First-principles data

| Formula | Symmetry | System | Method | Result |
|---|---|---|---|---|
| Li2Y14IrO14I18Cl | P-1 | - | HSE06 hybrid DFT | theoretical energy gap 2.2 eV |
| AlTi5Sb3 | Cmcm | interstitial O atom (O(i)) | r2SCAN meta-GGA | interstitial oxygen binding energy 3.62 eV; relaxation volume Ω_rel of an interstitial oxygen atom 10.4 Å3; change in total magnetic moment of the cell on adding one O atom 0.00 μB |